* monoclinic Mo2STe3 (C2/m, monoclinic), 2D sheet, 4-layer-thick film: r2SCAN+rVV10 mean nearest-neighbour distance 2.563 Å, out-of-plane distance between the outermost atoms 24.65 Å, mean spacing of neighbouring layers 6.995 Å
* tetragonal SnIr2LaSb (P4/nmm, tetragonal), (100) face, thickness t = 8.8 Å: r2SCAN meta-GGA mean nearest-neighbour distance 2.728 Å, film thickness measured between the outermost atomic centers 7.236 Å, minimum distance between any two atoms 2.573 Å